First-principles data

formula	space group	system	functional	result
Nb5Mo	Cmmm	(010) surface, 13.7 Å film	SG4	N(E) within ~0.2 eV of E_F 1.161 states/eV per atom
Al5Ga	P-3m1, #164	(10-10)-oriented surface, 4.9-Å-thick slab	DFT-PBEsol	N(E) within ~0.2 eV of E_F 0.514 states/eV per atom
AlNb4C2P	P-6m2, #187	-	hybrid DFT (HSE06)	N(E) within ~0.2 eV of E_F 0.316 states/eV per atom
lithium orthotantalate	C2/m, #12	(010)-oriented surface, 4.6-Å-thick slab	r2SCAN+D3(BJ)-ATM	specific surface energy 2.2 J/m^2